Q: What does SOGGA give for a (100)-oriented film of YbCu2Si2 (thickness ~8 Å, Au replacing the outermost Cu atoms)?
A: The vacuum work function is 4.36 eV.

Q: What does LDA give for the Li2SrSe2(11-20) surface (P-3m1, no. 164) (12.9 Å thick film)?
A: The theoretical band-gap energy is 2.59 eV.

Task: estimate the HSE06 result for the RhCu5(110) surface (P4/mmm, no. 123) (11.0 Å thick film).
Answer: vacuum work function 4.62 eV

Q: What does SevenNet-0 (machine-learned potential) give for Ru2NiCuAl4 (I4mm, no. 107)?
A: The ΔH_f is -0.65 eV atom⁻¹.